## ScZrN (P-6m2), -0.75% biaxial strain in the (11-20) plane
PBEsol results
theoretical band-gap energy: 0.0 eV

## PbWO3 (Pm-3m, #221)
HSE12 results
theoretical band-gap energy: 0.0 eV

## CdAgBi (P63mc, #186)
WC results
theoretical band-gap energy: 0.0 eV

## Hf2TiN2 (C2/m, #12)
rev-vdW-DF2 results
theoretical band-gap energy: 0.0 eV